* hydrogen-passivated silicon (001) 2×1 surface having SB steps with rebonded edge atoms, reaction SiHCl3(g) + H* → SiHCl2* + HCl(g) (exchange with a surface group; the two bonds swap partners) at a surface Si atom that is rebonded to a step, 4.73 nm² slab cell: transition-state theory on HSE06-D3(BJ)//r2SCAN+rVV10 (remark: not checked against measurements) log10 of the rate constant of crossing the barrier in s⁻¹ (from the adsorbed state, 800 °C) 4.5, log10 of the rate constant of crossing the barrier in s⁻¹ (from the adsorbed state, 1000 °C) 5.9
* dissociation of gaseous ZnBrI⁺ into ZnBr and I⁺: ωB97M-V//ωB97X-D3(BJ) (remark: not checked against measurements) dissociation energy at 0 K 3.67 eV